1. amorphous Ga-Zn-O with Ga:Zn = 2:1, Zn atom (bonded to 4 O; 3.86 Å from the defect) at interstitial H (charge -1; as H on metal; nearest metals Ga at 1.5 Å, Ga at 3.3 Å, Zn at 3.3 Å, Ga at 3.3 Å and Ga at 3.4 Å): DFT-r2SCAN (remark: not checked against measurements; a learned potential made the glass; usually not the lowest form at this charge; includes a lasting rearrangement of the glass; without the cell's charged background, about 0.2 eV higher per unit of positive charge; with the core hole its sign may differ) initial-state contribution to the Zn 1s binding energy shift from the average over Zn atoms in the defect-free film -0.34 eV, Zn 1s binding energy shift without final-state effects, relative to the same atom in the absence of the defect 0.00 eV
2. amorphous In-Ga-Zn oxide (In:Ga:Zn = 1:3:6), Zn atom (bonded to 4 O; 2.96 Å from the defect) at an O vacancy (charge +2; the missing O was bonded to 4 Zn; nearest metals Zn at 2.4 Å, Zn at 2.8 Å, Zn at 3.0 Å, Zn at 3.1 Å and Ga at 3.6 Å): DFT-r2SCAN (remark: not checked against measurements; a learned potential made the glass; includes a lasting rearrangement of the glass; without the cell's charged background, about 0.2 eV higher per unit of positive charge; with the core hole its sign may differ) initial-state contribution to the Zn 1s binding energy shift from the average over Zn atoms in the defect-free film 0.66 eV, Zn 1s binding energy shift without final-state effects, relative to the same atom in the absence of the defect 0.35 eV
3. amorphous In-Ga-Zn-O (In:Ga:Zn = 2:1:3), Zn atom (bonded to 4 O and 1 H; to 4 O without the defect; 1.89 Å from the defect) at interstitial H (charge -1; as H on metal; nearest metals Ga at 1.6 Å, Zn at 1.9 Å, Zn at 3.1 Å, In at 3.2 Å and In at 3.3 Å): DFT-r2SCAN (remark: not checked against measurements; a learned potential made the glass; usually not the lowest form at this charge; includes a lasting rearrangement of the glass; without the cell's charged background, about 0.2 eV higher per unit of positive charge; with the core hole its sign may differ) initial-state contribution to the Zn 1s binding energy shift from the average over Zn atoms in the defect-free film 0.35 eV, Zn 1s binding energy shift without final-state effects, relative to the same atom in the absence of the defect 0.55 eV
4. amorphous Ga-Zn-O with Ga:Zn = 1:2, Zn atom (bonded to 4 O; to 5 O without the defect; 2.31 Å from the defect) at an O vacancy holding one H (charge -1; as H on metal; the missing O was bonded to 1 Ga and 3 Zn; nearest metals Zn at 1.8 Å, Zn at 1.9 Å, Ga at 2.3 Å, Zn at 2.4 Å and Zn at 3.3 Å): DFT-r2SCAN (remark: not checked against measurements; a learned potential made the glass; metals trap two of the electrons, and in HSE06 such forms are almost never as stable as charge +1; includes a lasting rearrangement of the glass; without the cell's charged background, about 0.2 eV higher per unit of positive charge; with the core hole its sign may differ) initial-state contribution to the Zn 1s binding energy shift from the average over Zn atoms in the defect-free film -0.07 eV, Zn 1s binding energy shift without final-state effects, relative to the same atom in the absence of the defect 0.45 eV
5. amorphous In-Ga-Zn oxide (In:Ga:Zn = 5:1:6), Zn atom (bonded to 3 O and 1 H; to 4 O without the defect; 1.89 Å from the defect) at an O vacancy holding one H (charge +1; as H on metal; the missing O was bonded to 4 Zn; nearest metals Zn at 1.9 Å, Zn at 1.9 Å, Zn at 1.9 Å, Zn at 2.2 Å and Ga at 3.4 Å): DFT-r2SCAN (remark: not checked against measurements; a learned potential made the glass; without the cell's charged background, about 0.2 eV higher per unit of positive charge; with the core hole its sign may differ) initial-state contribution to the Zn 1s binding energy shift from the average over Zn atoms in the defect-free film 1.23 eV, Zn 1s binding energy shift without final-state effects, relative to the same atom in the absence of the defect 0.81 eV
6. amorphous In-Zn-O with In:Zn = 1:3, Zn atom (bonded to 4 O; 3.90 Å from the defect) at an O vacancy holding two H (charge 0; as two H on metals; the missing O was bonded to 4 Zn; nearest metals Zn at 1.7 Å, Zn at 2.0 Å, Zn at 2.5 Å, Zn at 3.1 Å and Zn at 3.4 Å): DFT-r2SCAN (remark: not checked against measurements; a learned potential made the glass; includes a lasting rearrangement of the glass; with the core hole its sign may differ) initial-state contribution to the Zn 1s binding energy shift from the average over Zn atoms in the defect-free film 0.34 eV, Zn 1s binding energy shift without final-state effects, relative to the same atom in the absence of the defect 0.01 eV